Calculated properties

| compound | symmetry | system | method | remark | result |
|---|---|---|---|---|---|
| Ag2ScF5 | Immm | on the lattice of Ag2AlF5 | LDA | - | computed min. direct gap 1.301 eV |
| CaIrSn | P4/nmm, no. 129 | +3% (001) biaxial strain | PET-OMat-S (machine-learned potential) | - | minimum optical phonon frequency ω_min at the Γ point (imaginary modes negative) 70.34 cm⁻¹ |
| BaAgN2 | P4/mmm, no. 123 | - | PBEsol | - | bulk modulus B 84 GPa |
| NbCu2 | Immm, no. 71 | - | PBEsol | - | formation energy 0.11 eV per atom |
| MnReRh4Al6 | I4/mmm, no. 139 | - | vdW-DF-cx | - | net magnetization 0.25 μ_B/atom |
| Mg3Au2Ag | P4/mmm, no. 123 | - | r2SCAN+rVV10 | - | average volume per atom 17.4 Å³/atom |
| In2Al4N3Sb3 | P3m1, no. 156 | - | PBEsol | without LO-TO splitting | highest phonon wavenumber at q = 0 (without LO–TO splitting) 681 cm⁻¹ |
| VC | Cmcm, no. 63 | - | PBEsol | - | near-Fermi-level density of states (DOS, window half-width ≈ 0.2 eV) 0.502 states/eV per atom; average Fermi velocity 4.614 10⁵ m/s; directionally averaged bare plasma frequency 6.327 eV; orientationally averaged ρλ figure of merit 6.626 10⁻¹⁶ Ω m² |
| SnGe4Si | P3m1, no. 156 | - | r2SCAN | - | formation energy 0.06 eV per atom |
| HfVS2Se2 | P2/m, no. 10 | - | r2SCAN | - | near-Fermi-level density of states (DOS, window half-width ≈ 0.4 eV) 0.404 states/eV per atom; spin polarization ratio near the Fermi energy 73.63 %; maximum local spin moment 1.310 μB |
| Cd2SnPbGe2P2As2 | P1, no. 1 | - | r2SCAN | - | near-Fermi-level density of states (DOS, window half-width ≈ 0.2 eV) 0.062 states/eV per atom |
| Ti2PtPd | P4/mmm, no. 123 | - | EAM (force field) | - | C44 57.12 GPa; Poisson's ratio (Hill) 0.397; polycrystalline P-wave velocity 4.332 km s⁻¹; isotropic aggregate VS 1.790 km s⁻¹; Debye temperature ΘD from the average sound velocity 237.6 K |
| PtAg3 | P4/mmm, no. 123 | - | PBEsol | - | near-Fermi-level density of states (DOS, window half-width ≈ 0.2 eV) 0.391 states/eV per atom; average Fermi velocity 7.982 10⁵ m/s; G_VRH 43.46 GPa; Young's modulus E in the Hill approximation 118.9 GPa; C11 233.6 GPa; C12 92.45 GPa |
| Sc2InYN4 | Cmmm | - | r2SCAN | - | formation energy -1.54 eV per atom |
| TiP2O6F2 | P-3m1, no. 164 | +1.5% biaxial (0001) strain at constant perpendicular cell length | rVV10 | - | minimum optical phonon frequency ω_min at the Γ point (imaginary modes negative) 35.48 cm⁻¹ |
| half-Heusler HfIrSb | - | - | r2SCAN | - | minimum optical phonon frequency ω_min at the Γ point (imaginary modes negative) 163.2 cm⁻¹ |